PBEsol run on Si: silicon with 2 Sn added and 3 Si removed, structure 9069bd finished: total energy change from the initial state = 0.01 eV
PBEsol run on monoclinic HfO₂(1̄11) + 1 C + 2 F + 3 H (structure 345781) finished: total energy change from the initial state = -0.75 eV